Calculated properties

formula & space group & method & result \\
\hline
Pd4PtIn5 & P4/mmm, No. 123 & r²SCAN & field gradient Vzz (Pt) -0.55 ×10²¹ V/m²; field gradient's asymmetry (Pt) 0.00 \\
Sr5Mg4Ga4 & I4/m, No. 87 & r²SCAN & field gradient Vzz (Ga) 2.75 ×10²¹ V/m²; field gradient's asymmetry (Ga) 0.34 \\
CrNiIr2 & I4/mmm, No. 139 & r²SCAN & field gradient Vzz (Ir) 13.6 ×10²¹ V/m²; field gradient's asymmetry (Ir) 0.00; quadrupole coupling size (Ir) 269 MHz; highest NQR line (Ir) 134 MHz \\
CaEuAu2Ge2 & Imm2, No. 44 & r²SCAN & field gradient Vzz (Au) 41.4 ×10²¹ V/m²; field gradient's asymmetry (Au) 0.07; quadrupole coupling size (Au) 547 MHz; highest NQR line (Au) 274 MHz \\
SrPtZnGa & R3m & r²SCAN & field gradient Vzz (Pt) 26.0 ×10²¹ V/m²; field gradient's asymmetry (Pt) 0.00 \\
CaInIrO6 & P-31c, No. 163 & r²SCAN & field gradient Vzz (Ir) 11.0 ×10²¹ V/m²; field gradient's asymmetry (Ir) 0.00; quadrupole coupling size (Ir) 218 MHz; highest NQR line (Ir) 109 MHz \\
RbAuI2Br6 & P-1, No. 2 & r²SCAN+rVV10 & field gradient Vzz (Au) -6.41 ×10²¹ V/m²; field gradient's asymmetry (Au) 0.45 \\
Y2PtCu3Al4 & P-4m2 & r²SCAN & field gradient Vzz (Pt) -13.3 ×10²¹ V/m²; field gradient's asymmetry (Pt) 0.00 \\
Ba8Pd4Pt & R-3m & r²SCAN & field gradient Vzz (Pt) 3.14 ×10²¹ V/m²; field gradient's asymmetry (Pt) 0.00 \\
Ba2SrAg & Cmcm & r²SCAN & field gradient Vzz (Ba) -1.97 ×10²¹ V/m²; field gradient's asymmetry (Ba) 0.99; quadrupole coupling size (Ba) 11.2 MHz; highest NQR line (Ba) 6.48 MHz; field gradient Vzz (Sr) 3.75 ×10²¹ V/m²; field gradient's asymmetry (Sr) 0.42 \\
HgTeI & C2/m, No. 12 & r²SCAN+rVV10 & field gradient Vzz (Hg) 24.3 ×10²¹ V/m²; field gradient's asymmetry (Hg) 0.40; quadrupole coupling size (Hg) 227 MHz; highest NQR line (Hg) 117 MHz \\
Ag2HgSeI2 & Cmc21 & r²SCAN+rVV10 & field gradient Vzz (Hg) -59.5 ×10²¹ V/m²; field gradient's asymmetry (Hg) 0.01; quadrupole coupling size (Hg) 556 MHz; highest NQR line (Hg) 278 MHz \\
V2Rh9Pt & P4/mmm, No. 123 & r²SCAN & field gradient Vzz (Pt) 1.89 ×10²¹ V/m²; field gradient's asymmetry (Pt) 0.00 \\
Hf3AuIn2 & P4/mmm, No. 123 & r²SCAN & field gradient Vzz (Au) -22.1 ×10²¹ V/m²; field gradient's asymmetry (Au) 0.00; quadrupole coupling size (Au) 292 MHz; highest NQR line (Au) 146 MHz \\
SrMg2PtIn & I4mm & r²SCAN & field gradient Vzz (Pt) -15.0 ×10²¹ V/m²; field gradient's asymmetry (Pt) 0.00 \\
FeAu2CrS4 & P-3m1, No. 164 & r²SCAN & field gradient Vzz (Au) -45.5 ×10²¹ V/m²; field gradient's asymmetry (Au) 0.01; quadrupole coupling size (Au) 602 MHz; highest NQR line (Au) 301 MHz \\
BaMg2PtIn & I4mm, No. 107 & r²SCAN & field gradient Vzz (Pt) -16.6 ×10²¹ V/m²; field gradient's asymmetry (Pt) 0.00 \\
Mg2IrAu & P4/mmm, No. 123 & r²SCAN & field gradient Vzz (Ir) -10.4 ×10²¹ V/m²; field gradient's asymmetry (Ir) 0.00 \\
BiAlOsO6 & P312 & r²SCAN & field gradient Vzz (Os) -9.18 ×10²¹ V/m²; field gradient's asymmetry (Os) 0.72; quadrupole coupling size (Os) 191 MHz; highest NQR line (Os) 103 MHz \\
Ti3IrGa2 & C2/c & r²SCAN & field gradient Vzz (Ir) -4.96 ×10²¹ V/m²; field gradient's asymmetry (Ir) 0.34; quadrupole coupling size (Ir) 97.8 MHz; highest NQR line (Ir) 49.9 MHz \\
BaAu6Si & R-3m, No. 166 & r²SCAN & field gradient Vzz (Au) -15.7 ×10²¹ V/m²; field gradient's asymmetry (Au) 0.54 \\
LaPtGa & P6_3/mmc, No. 194 & r²SCAN & field gradient Vzz (Pt) 39.3 ×10²¹ V/m²; field gradient's asymmetry (Pt) 0.00 \\
RhIrBr6 & C2, No. 5 & r²SCAN+rVV10 & field gradient Vzz (Ir) 2.84 ×10²¹ V/m²; field gradient's asymmetry (Ir) 0.02; quadrupole coupling size (Ir) 56.1 MHz; highest NQR line (Ir) 28.0 MHz \\
Hg2(HF2)F4 & C2/m, No. 12 & r²SCAN & field gradient Vzz (Hg) 13.4 ×10²¹ V/m²; field gradient's asymmetry (Hg) 0.96; quadrupole coupling size (Hg) 125 MHz; highest NQR line (Hg) 71.5 MHz \\